Simulation summary

We ran r²SCAN+U on orthorhombic FeO [Pnma] and found that its net spin moment is 0.00 μB/atom.
When Rh2GeS5 [P-1] is calculated with DFT-r2SCAN, the net spin moment is 0.00 μB/atom.
When orthorhombic Cu₃As₂ [Cmcm] is calculated with r²SCAN+rVV10, the net spin moment is 0.00 μB/atom.
We ran r²SCAN+rVV10 on monoclinic GaCuCs₂I₆ [Pm] and found that its net spin moment is 0.00 μB/atom.
When rhombohedral CuLuTe₂ [R3̄m] is calculated with r²SCAN+rVV10, the net spin moment is 0.00 μB/atom.
We ran r²SCAN+rVV10 on Mn2Sc2Se5 [C2/m] and found that its net spin moment is 0.00 μB/atom.
We ran DFT-r2SCAN on monoclinic IrPt₂O₆ [C2/m] and found that its net spin moment is 0.00 μB/atom.
When CoGaNbO6 [P321] is calculated with r²SCAN+U, the net spin moment is 0.00 μB/atom.
When triclinic GeV₃OS₄ [P1̄] is calculated with r²SCAN+rVV10, the net spin moment is 0.20 μB/atom.
We ran r²SCAN+U on monoclinic Cr₂GaNaO₄ [P2₁/m] and found that its net spin moment is 0.00 μB/atom.
We ran r²SCAN+U on monoclinic MoCuO₄ [C2/c] and found that its net spin moment is 0.17 μB/atom.
When Cu5GaO4 [P-3m1] is calculated with DFT-r2SCAN, the net spin moment is 0.00 μB/atom.
We ran r²SCAN+U on monoclinic V₁₆Mg₉O₂₅ [C2/m] and found that its net spin moment is 0.00 μB/atom.
We ran r²SCAN+rVV10 on trigonal HfZn₃S₅ [P3m1] and found that its net spin moment is 0.00 μB/atom.
When HgPd3Te4 [P-3m1] is calculated with r²SCAN+rVV10, the net spin moment is 0.00 μB/atom.
When tetragonal Ti₃Te₂ [I4/mmm] is calculated with DFT-r2SCAN, the net spin moment is 0.00 μB/atom.
When AgTiVO5 [P-1] is calculated with DFT-r2SCAN, the net spin moment is 0.00 μB/atom.
We ran r²SCAN+rVV10 on monoclinic RuTeS [P2₁/c] and found that its net spin moment is 0.00 μB/atom.
We ran DFT-r2SCAN on cubic AlNi₂Si [Fm3̄m] and found that its net spin moment is 0.00 μB/atom.
We ran r²SCAN+rVV10 on monoclinic SiCO₄ [P2/c] and found that its net spin moment is 0.00 μB/atom.
When trigonal Co₃CuO₄ [P3̄m1] is calculated with r²SCAN+U, the net spin moment is 0.25 μB/atom.
We ran r²SCAN+U on orthorhombic Ga₂PtCoO₆ [Pbam] and found that its net spin moment is 0.00 μB/atom.
We ran DFT-r2SCAN on orthorhombic GaPt₄Cr₃ [Cmmm] and found that its net spin moment is 0.00 μB/atom.
We ran DFT-r2SCAN on rhombohedral Ti₄C [R3m] and found that its net spin moment is 0.00 μB/atom.